Co2P2O7 (P21/c) was studied in optB88-vdW, where its magnetization M equals 0.55 μB/atom.
Within r²SCAN, Sc4S3 (No. 65) (biaxial ε_∥ = -3%, (001) plane) is found to have an electronic density of states near the Fermi level (within about 0.2 eV) of 0.468 states/eV per atom, an E_strained − E_unstrained of 20.97 meV atom⁻¹ and an average of the two in-plane principal stresses (tension taken as positive) of -5.951 GPa.
Within MEAM (force field), WNi7 (No. 225) (ε_[111] = +1.6%, uniaxial) is found to have a cell volume per atom of 11.5 Å3/atom.
TiBr2Cl (No. 38) (+1% biaxial (100) strain at constant perpendicular cell length) was studied in HSE06+D3, where its computed minimum direct band gap equals 1.716 eV, its E_strained − E_unstrained equals 0.330 meV atom⁻¹ and its average of the two in-plane principal stresses (tension taken as positive) equals 0.199 GPa.
Mg4Sn3GeAs8 (No. 1) (uniaxial [001] strain of +2%, laterally clamped) was studied in r²SCAN, where its hole effective mass m_h* harmonically averaged over directions equals 0.233 m₀, its E_strained − E_unstrained equals 2.838 meV atom⁻¹ and its uniaxial tensile stress (negative in compression) equals 1.720 GPa.
Within rev-vdW-DF2, InAl4N2P3 (No. 119) is found to have an electronic density of states near the Fermi level (within about 0.2 eV) of 0.090 states/eV per atom.
Within WC, MnBi2S4 (No. 12) (magnetic moments reversed on every other (001) plane) is found to have a magnetization M of 0.00 μB/atom.
Co (No. 63) (spin-unpolarized) was studied in HSE (remark: doubtful: it includes the strain energy of another functional's geometry), where its E − E(FM start) equals 1299 meV per Co atom.